Simulation summary

Q: What does PBEsol on HSE06 bands with spin–orbit coupling give for MgAgAs-type TiPtGe (+1.5% (110) biaxial strain)?
A: The directionally averaged hole mobility at 300 K is 105.5 cm² V⁻¹ s⁻¹, the in-plane averaged hole mobility μ_h (strained plane, T = 300 K) is 71.32 cm² V⁻¹ s⁻¹ and the mobility of holes along the normal to the strained plane at T = 300 K is 173.9 cm² V⁻¹ s⁻¹.

Q: What does MACE-MPA-0 (machine-learned potential) give for Mg1 O8 Sb4 (space group P-1, no. 2)?
A: The formation enthalpy is -1.57 eV/atom.

Task: estimate the MACE-MPA-0 (machine-learned potential) result for ordered MgSe0.75Te0.25 (space group Cm, no. 8).
Answer: bulk modulus B 43 GPa

Q: What does hybrid DFT (HSE06) give for Cs2MoOF5 (space group I4mm) (-3.6% biaxial strain in the (001) plane)?
A: The total magnetic moment per atom is 0.11 Bohr magnetons per atom.